Computed values

Q: What does r2SCAN + spin-orbit coupling give for conduction-band electrons in monoclinic Ag2GeF6 (P2_1/c)?
A: The Seebeck coefficient at 600 K (doping 1e+18 per cm³) is -492 μV/K, the Seebeck coefficient at 600 K (doping 1e+19 per cm³) is -297 μV/K and the Seebeck coefficient at 600 K (doping 1e+20 per cm³) is -123 μV/K.

Q: What does r2SCAN give for Ba2CaTeO6 (Fm-3m)?
A: The strongest Raman line is 745 cm-1, the strongest Raman line percent of area is 53, the strongest Raman line efficiency is 140 ×10⁻⁹ per cm per sr, the total Raman efficiency is 270 ×10⁻⁹ per cm per sr and the mean electronic permittivity is 3.68.

Q: What does r2SCAN give for orthorhombic Y2BaO4 (Cmcm)?
A: The rms displacement at 298 K (O, a) is 0.081 Å, the rms displacement at 298 K (O, b) is 0.088 Å and the rms displacement at 298 K (O, c) is 0.083 Å.

Q: What does r2SCAN give for rhombohedral Ti3WP6O24 (R3)?
A: The rms displacement along one axis at 298 K (Ti) is 0.070 Å, the rms displacement along one axis at 298 K (W) is 0.060 Å, the rms displacement along one axis at 298 K (P) is 0.072 Å and the rms displacement along one axis at 298 K (O) is 0.115 Å.

Q: What does r2SCAN give for Ga-I?
A: The mean on site force constant (Ga) is 87 N/m.

Q: What does r2SCAN give for monoclinic SrSO3 (P2_1/m)?
A: The isochoric specific heat at 298 K is 0.542 J/(g K).

Task: estimate the HSE06 + spin-orbit coupling result for triclinic SrSi7P10 (P1).
Answer: undoped Seebeck coefficient (best conducting, 900 K) -552 μV/K, undoped Seebeck coefficient (second, 900 K) -629 μV/K and undoped Seebeck coefficient (third, 900 K) -566 μV/K

Task: estimate the r2SCAN result for orthorhombic SbP3O9 (C222_1).
Answer: powder d 0.34 pm/V, largest d with pump and harmonic polarised alike 0.47 pm/V and Miller ratio 0.043 pm/V

Q: What does HSE06 give for trigonal PdSrTeO6 (P312)?
A: The electronic permittivity is 4.13, the refractive index is 2.03, the birefringence is 0.429, the reflectance below the gap is 0.116 and the electronic polarisability is 15.4 Å³ per formula unit.

Task: estimate the PBEsol result for monoclinic Zr7As4 (C2/m).
Answer: resistivity rise at 300 K 0.36 % per K, resistivity at 77 K 18 μΩ cm, resistivity of 8nm wire along best of three axes at 300 K 92 μΩ cm, current weighted mean free path at 300 K 2.6 nm, Drude lifetime at 300 K 9.8 fs and electronic thermal conductivity by Wiedemann Franz at 300 K 6.3 W/(m K)

Task: estimate the r2SCAN result for Ca2YBiO6 (R3).
Answer: highest polar longitudinal frequency 649 cm-1

Task: estimate the r2SCAN result for monoclinic InKP2O7 (P2_1/c).
Answer: isochoric specific heat at 298 K 0.561 J/(g K)